PBEsol run on monoclinic FeMoSi₂ in P2₁, No. 4, +1% isotropic strain within the (001) plane finished: lattice constant a = 4.699 Å, lattice constant b = 4.669 Å, lattice constant c = 4.636 Å, density = 6.792 g/cm³, mean distance to the nearest neighbour = 2.334 Å, shortest distance from Mo to its first shell of neighbours = 2.440 Å
PBEsol run on SnGe2Si3N8 in Pm, -1% uniaxial strain along [100] finished: lattice constant a = 7.850 Å, lattice constant b = 3.047 Å, lattice constant c = 7.995 Å, density = 4.565 g/cm³, mean distance to the nearest neighbour = 1.775 Å, shortest distance from Sn to its first shell of neighbours = 1.954 Å
PBE run on cubic Mn₃ZnN in Pm3̄m, No. 221 (remark: not the ground state) finished: lattice constant a = 3.783 Å, density = 7.488 g/cm³, mean distance to the nearest neighbour = 2.048 Å; vs measured: a = 3.9 Å (cubic, 298 K)
rev-vdW-DF2 run on rhombohedral Al₄C₂Ge in R3m, No. 160 finished: lattice constant a = 3.224 Å, lattice constant c = 33.90 Å, density = 3.341 g/cm³, mean distance to the nearest neighbour = 2.135 Å
PBE run on orthorhombic Zn₆CN₂Te in Pmn2₁, No. 31, +1.2% isotropic strain within the (100) plane finished: lattice constant a = 9.895 Å, lattice constant b = 6.183 Å, lattice constant c = 6.547 Å, density = 4.643 g/cm³, mean distance to the nearest neighbour = 1.981 Å, shortest distance from Zn to its first shell of neighbours = 1.909 Å
PBEsol run on monoclinic Ga₂AlInAsBi₃ in Cm, No. 8 finished: lattice constant a = 14.76 Å, lattice constant b = 4.406 Å, lattice constant c = 7.678 Å, density = 6.638 g/cm³, mean distance to the nearest neighbour = 2.630 Å, β of the conventional cell = 99.89 °
LDA run on Si2CO6 in C2, +2.4% uniaxial strain along [010] finished: lattice constant a = 7.449 Å, lattice constant b = 4.917 Å, lattice constant c = 4.995 Å, density = 2.982 g/cm³, mean distance to the nearest neighbour = 1.481 Å, shortest distance from Si to its first shell of neighbours = 1.607 Å
PBE+D3(BJ) run on trigonal W₂MoReS₈ in P3m1, No. 156, -0.8% isotropic strain within the (112̄0) plane finished: lattice constant a = 3.131 Å, lattice constant c = 23.86 Å, density = 7.395 g/cm³, mean distance to the nearest neighbour = 2.396 Å, shortest distance from Re to its first shell of neighbours = 2.390 Å, longest distance from Re to its first shell of neighbours = 2.399 Å